Calculated properties

According to r²SCAN with HSE06 band edges, La on Sr's site in Sr2V2O7 (C2/m) has a number of singly occupied orbitals in the +1 charge state of 0.00 and a number of singly occupied orbitals in the 0 charge state of 1.

At the DFT-r2SCAN level, the (0001) hexagonal Ti-Bi compound TiBi surface (#194) (top layer half a plane of Bi, then Ti) shows a tensile surface stress τ averaged over in-plane directions of 0.3 N/m.

According to r²SCAN with HSE06 band edges, a S substitutional on O (SO) in monoclinic samarium iodate (#14) (Wyckoff position 4e at (0.36, 0.66, 0.05)) (remark: further charges may be stable; 4f levels left out) has a (+1/0) level relative to the valence band maximum of 2.31 eV and a (+1/0) level's depth below the conduction band minimum of 2.69 eV.

At the DFT-r2SCAN level, the (001) B-tantalum(V) oxide surface (top layer O, then O) shows a theoretical energy gap at the surface of 3.67 eV.

At the r²SCAN+U level, the (001) surface of NiTi2O5 (Cmcm) (ending in half a plane of NiO over O) shows a surface energy γ of 1.0 J/m2.

According to DFT-r2SCAN, the (001) surface of BeCdSn2P4 (I-4) (ending in half a plane of P over CdSn and, on the other side, ending in half a plane of P over BeSn) has an average surface energy of the two slab faces of 0.83 J/m2, an occupied surface-state energy referenced to the valence band top of 0.14 eV, a bulk CBM minus lowest unoccupied surface-state energy of 0.47 eV and an average of the principal surface stresses (mean of both faces, tension positive) of 1.0 N/m.

According to DFT-r2SCAN, a disordered solid solution of P$_{0.133}$Ga$_{0.867}$N (#186) (remark: The cell didn't keep the structure that is given, since its atoms moved up to 1.1 Å from their sites, so its values are those of a distorted form) has an E$_{mix}$ of -11.2 meV per atom, a regular-solution interaction parameter of -0.194 eV per shared site, a theoretical density of 5.74 g/cm3 and a deviation from Vegard's law, (V − V$_{Vegard}$)/V$_{Vegard}$ of -8.7 %.

According to r²SCAN with HSE06 band edges, a Sn substitutional on In (SnIn) in stannite CuZn$_{2}$InSe$_{4}$ has a photoluminescence linewidth at 300 K for recombination of a valence-band hole with the defect in charge state 0 of 0.34 eV.